Simulation summary

derived from r2SCAN and from diffusion Monte Carlo on cohesion (with LDA's fixed nodes) run on X2-Sc2SiO5 (space group C2/c) finished: DMC cohesive energy density = 0.586 eV/Å³
r2SCAN+U run on Mn5Ti(PO4)6 (space group P1) (remark: the magnetic order is undecided) finished: magnetization M = 0.4 μB per atom
DFT-r2SCAN run on FeCo8 (space group I4/mmm), (211) surface finished: work function φ = 4.5 eV
the RPA on formation and cohesion (on r2SCAN's orbitals) run on CdAsP (space group I2_12_12_1) (remark: from grey As) finished: random-phase-approximation (RPA) formation energy = -0.103 eV/atom
PBEsol+DMFT at 600 K run on SrGdNiO4 (space group I4mm) finished: proportion of states on the magnetic ions at that gap's poorer edge = 0.00 %
diffusion Monte Carlo on cohesion (with LDA's fixed nodes) run on Rb2Sr3I8 (space group C2/m) finished: diffusion Monte Carlo cohesive energy = 3.24 eV/atom
diffusion Monte Carlo on cohesion (with LDA's fixed nodes) run on AlSb (space group F-43m) finished: diffusion Monte Carlo cohesive energy = 3.35 eV/atom; vs experimental value: cohesive energy = 160 kcal/mol
DFT-r2SCAN run on Dy2Ni2Al (space group Immm) finished: G = 38 GPa, tensile modulus = 102 GPa
diffusion Monte Carlo on cohesion (with LDA's fixed nodes, against r2SCAN) run on MgO (space group Fm-3m) finished: change in cohesive energy on going from DFT to diffusion QMC = -0.11 eV/atom
DFT-r2SCAN run on CuCd2InSe4 (space group I-42m) finished: G = 19 GPa, tensile modulus = 50 GPa
DFT-r2SCAN run on Li5PS (space group P4/mmm) finished: G = 40 GPa, tensile modulus = 91 GPa
r2SCANh run on Ba4Ge3O10 (space group Cmce) finished: theoretical direct band gap = 5.20 eV, volumetric mass density = 6.406 g/cm3, decomposition energy ΔEd (compound minus competing phases) = 82 meV per atom